Simulation summary

The (0001) surface of Zr6CO [R32] was studied in DFT (r2SCAN), where its surface energy γ equals 1.80 J m⁻².